DFT results

crystal; space group; system; functional; remark; result
Sc3P; Pnma; r2SCAN structure, axes c < a < b; DFT (r2SCAN); -; "resistivity–mean free path product for transport along a, constant-λ approximation 71.9 ×10⁻¹⁶ Ω m²; ρ₀λ product along b (constant mean free path approximation) 42.5 ×10⁻¹⁶ Ω m²; ρ₀λ product along c (constant mean free path approximation) 77.3 ×10⁻¹⁶ Ω m²; ratio λ/⟨σ⟩ of mean free path to direction-averaged conductivity (constant λ) 59.5 ×10⁻¹⁶ Ω m²"
Sc9Ni5Ge8; Immm, orthorhombic; crystal structure from r²SCAN, cell edges a, b, c in order of increasing length; hybrid DFT (HSE06); -; "resistivity–mean free path product for transport along a, constant-λ approximation 14.3 ×10⁻¹⁶ Ω m²; ρ₀λ product along b (constant mean free path approximation) 36.3 ×10⁻¹⁶ Ω m²; ρ₀λ product along c (constant mean free path approximation) 58.6 ×10⁻¹⁶ Ω m²; ratio λ/⟨σ⟩ of mean free path to direction-averaged conductivity (constant λ) 26.1 ×10⁻¹⁶ Ω m²"
Rb3Cu8Se6; C2/m, monoclinic; r²SCAN geometry, b < c < a setting; DFT-PBEsol; -; ratio λ/⟨σ⟩ of mean free path to direction-averaged conductivity (constant λ) 53.8 ×10⁻¹⁶ Ω m²
LaMg2Pd; Cmcm, orthorhombic; r²SCAN meta-GGA geometry, axes labelled b, c, a from longest to shortest; DFT (r2SCAN); -; "resistivity–mean free path product for transport along a, constant-λ approximation 14.2 ×10⁻¹⁶ Ω m²; ρ₀λ product along b (constant mean free path approximation) 41.8 ×10⁻¹⁶ Ω m²; ρ₀λ product along c (constant mean free path approximation) 21.8 ×10⁻¹⁶ Ω m²; ratio λ/⟨σ⟩ of mean free path to direction-averaged conductivity (constant λ) 21.4 ×10⁻¹⁶ Ω m²"
SrIn4; I4/mmm, tetragonal; structure optimized with r2SCAN; DFT-PBEsol; -; "resistivity–mean free path product for transport along a, constant-λ approximation 22.0 ×10⁻¹⁶ Ω m²; ρ₀λ product along c (constant mean free path approximation) 50.4 ×10⁻¹⁶ Ω m²; ratio λ/⟨σ⟩ of mean free path to direction-averaged conductivity (constant λ) 27.1 ×10⁻¹⁶ Ω m²"
MoSi2-type Ti2Pd; I4/mmm, tetragonal; structure optimized with r2SCAN; LAK; -; "resistivity–mean free path product for transport along a, constant-λ approximation 9.89 ×10⁻¹⁶ Ω m²; ρ₀λ product along c (constant mean free path approximation) 15.0 ×10⁻¹⁶ Ω m²; ratio λ/⟨σ⟩ of mean free path to direction-averaged conductivity (constant λ) 11.2 ×10⁻¹⁶ Ω m²"
TaRuP; Pnma, orthorhombic; r2SCAN-optimized geometry with lattice parameters b < a < c; DFT-PBEsol; -; "resistivity–mean free path product for transport along a, constant-λ approximation 35.2 ×10⁻¹⁶ Ω m²; ρ₀λ product along b (constant mean free path approximation) 30.5 ×10⁻¹⁶ Ω m²; ρ₀λ product along c (constant mean free path approximation) 62.6 ×10⁻¹⁶ Ω m²; ratio λ/⟨σ⟩ of mean free path to direction-averaged conductivity (constant λ) 38.9 ×10⁻¹⁶ Ω m²"
CaPdIn2; Cmcm, orthorhombic; r²SCAN meta-GGA geometry, axes labelled b, c, a from longest to shortest; r²SCAN with spin–orbit coupling; -; "resistivity–mean free path product for transport along a, constant-λ approximation 15.8 ×10⁻¹⁶ Ω m²; ρ₀λ product along b (constant mean free path approximation) 21.6 ×10⁻¹⁶ Ω m²; ρ₀λ product along c (constant mean free path approximation) 13.0 ×10⁻¹⁶ Ω m²; ratio λ/⟨σ⟩ of mean free path to direction-averaged conductivity (constant λ) 16.1 ×10⁻¹⁶ Ω m²"
Zr2Be17; R-3m, rhombohedral; structure optimized with r2SCAN; r²SCAN with spin–orbit coupling; -; "resistivity–mean free path product for transport along a, constant-λ approximation 18.6 ×10⁻¹⁶ Ω m²; ρ₀λ product along c (constant mean free path approximation) 17.8 ×10⁻¹⁶ Ω m²; ratio λ/⟨σ⟩ of mean free path to direction-averaged conductivity (constant λ) 18.3 ×10⁻¹⁶ Ω m²"
NiAs-type AuSn; -; -; DFT-PBEsol; not checked against measurements; "resistivity–mean free path product for transport along a, constant-λ approximation 10.4 ×10⁻¹⁶ Ω m²; ρ₀λ product along c (constant mean free path approximation) 12.2 ×10⁻¹⁶ Ω m²; ρλ averaged over directions at constant λ 11.0 ×10⁻¹⁶ Ω m²"
BaAlGeF; P4/nmm; r2SCAN structure; DFT (r2SCAN); -; "resistivity–mean free path product for transport along a, constant-λ approximation 64.9 ×10⁻¹⁶ Ω m²; ρ₀λ product along c (constant mean free path approximation) 32200 ×10⁻¹⁶ Ω m²; ratio λ/⟨σ⟩ of mean free path to direction-averaged conductivity (constant λ) 97.3 ×10⁻¹⁶ Ω m²"
Mg3Au; P63cm, hexagonal; structure optimized with r2SCAN; LAK; -; "resistivity–mean free path product for transport along a, constant-λ approximation 15.1 ×10⁻¹⁶ Ω m²; ρ₀λ product along c (constant mean free path approximation) 19.7 ×10⁻¹⁶ Ω m²; ratio λ/⟨σ⟩ of mean free path to direction-averaged conductivity (constant λ) 16.4 ×10⁻¹⁶ Ω m²"
Bi5Cu4S10; C2/m, monoclinic; r²SCAN geometry, b < c < a setting; r²SCAN with spin–orbit coupling; -; ratio λ/⟨σ⟩ of mean free path to direction-averaged conductivity (constant λ) 68.9 ×10⁻¹⁶ Ω m²
C14 ScRu2; -; -; hybrid DFT (HSE06); "not checked against measurements; this method has a lower state, which isn't used"; "resistivity–mean free path product for transport along a, constant-λ approximation 15.7 ×10⁻¹⁶ Ω m²; ρ₀λ product along c (constant mean free path approximation) 6.90 ×10⁻¹⁶ Ω m²; ρλ averaged over directions at constant λ 11.0 ×10⁻¹⁶ Ω m²"
CaPtGe2; Immm, orthorhombic; crystal structure from r²SCAN, cell edges a, b, c in order of increasing length; r²SCAN with spin–orbit coupling; -; "resistivity–mean free path product for transport along a, constant-λ approximation 14.7 ×10⁻¹⁶ Ω m²; ρ₀λ product along b (constant mean free path approximation) 43.3 ×10⁻¹⁶ Ω m²; ρ₀λ product along c (constant mean free path approximation) 27.0 ×10⁻¹⁶ Ω m²; ratio λ/⟨σ⟩ of mean free path to direction-averaged conductivity (constant λ) 23.4 ×10⁻¹⁶ Ω m²"
BaMg2Pb2; P4/nmm, tetragonal; structure optimized with r2SCAN; DFT-PBEsol; -; "resistivity–mean free path product for transport along a, constant-λ approximation 21.2 ×10⁻¹⁶ Ω m²; ρ₀λ product along c (constant mean free path approximation) 273 ×10⁻¹⁶ Ω m²; ratio λ/⟨σ⟩ of mean free path to direction-averaged conductivity (constant λ) 30.6 ×10⁻¹⁶ Ω m²"
orthorhombic Ta2NiSe5; -; crystal structure from r²SCAN, cell edges a, b, c in order of increasing length; DFT (r2SCAN); without dispersion, so weakly bound layers or chains may lie too far apart; "resistivity–mean free path product for transport along a, constant-λ approximation 40.7 ×10⁻¹⁶ Ω m²; ρ₀λ product along b (constant mean free path approximation) 710 ×10⁻¹⁶ Ω m²; ρ₀λ product along c (constant mean free path approximation) 370 ×10⁻¹⁶ Ω m²; ratio λ/⟨σ⟩ of mean free path to direction-averaged conductivity (constant λ) 105 ×10⁻¹⁶ Ω m²"
Ni3In2S2; R-3m; r2SCAN structure; DFT (r2SCAN); -; "resistivity–mean free path product for transport along a, constant-λ approximation 16.3 ×10⁻¹⁶ Ω m²; ρ₀λ product along c (constant mean free path approximation) 36.3 ×10⁻¹⁶ Ω m²; ratio λ/⟨σ⟩ of mean free path to direction-averaged conductivity (constant λ) 20.0 ×10⁻¹⁶ Ω m²"
BaPb; Cmcm, orthorhombic; r2SCAN-optimized geometry with lattice parameters c < a < b; DFT-PBEsol; -; "resistivity–mean free path product for transport along a, constant-λ approximation 45.1 ×10⁻¹⁶ Ω m²; ρ₀λ product along b (constant mean free path approximation) 129 ×10⁻¹⁶ Ω m²; ρ₀λ product along c (constant mean free path approximation) 32.8 ×10⁻¹⁶ Ω m²; ratio λ/⟨σ⟩ of mean free path to direction-averaged conductivity (constant λ) 49.6 ×10⁻¹⁶ Ω m²"
Mg5In2; Ibam, orthorhombic; r2SCAN-optimized geometry with lattice parameters c < a < b; DFT-PBEsol; -; "resistivity–mean free path product for transport along a, constant-λ approximation 15.0 ×10⁻¹⁶ Ω m²; ρ₀λ product along b (constant mean free path approximation) 13.3 ×10⁻¹⁶ Ω m²; ρ₀λ product along c (constant mean free path approximation) 16.1 ×10⁻¹⁶ Ω m²; ratio λ/⟨σ⟩ of mean free path to direction-averaged conductivity (constant λ) 14.7 ×10⁻¹⁶ Ω m²"
LuPd2Si2; I4/mmm, tetragonal; -; RPBE; not checked against measurements; "resistivity–mean free path product for transport along a, constant-λ approximation 14.8 ×10⁻¹⁶ Ω m²; ρ₀λ product along c (constant mean free path approximation) 7.69 ×10⁻¹⁶ Ω m²; ρλ averaged over directions at constant λ 11.3 ×10⁻¹⁶ Ω m²"
LaRuGe3; I4mm, tetragonal; structure optimized with r2SCAN; DFT-PBEsol; -; "resistivity–mean free path product for transport along a, constant-λ approximation 23.7 ×10⁻¹⁶ Ω m²; ρ₀λ product along c (constant mean free path approximation) 12.8 ×10⁻¹⁶ Ω m²; ratio λ/⟨σ⟩ of mean free path to direction-averaged conductivity (constant λ) 18.5 ×10⁻¹⁶ Ω m²"
CrSi2-type NbGe2; -; structure optimized with r2SCAN; LAK; -; "resistivity–mean free path product for transport along a, constant-λ approximation 18.2 ×10⁻¹⁶ Ω m²; ρ₀λ product along c (constant mean free path approximation) 18.7 ×10⁻¹⁶ Ω m²; ratio λ/⟨σ⟩ of mean free path to direction-averaged conductivity (constant λ) 18.3 ×10⁻¹⁶ Ω m²"
bcc Nb; -; -; LAK; not checked against measurements; ρ₀λ figure of merit in the constant-mean-free-path approximation 4.02 ×10⁻¹⁶ Ω m²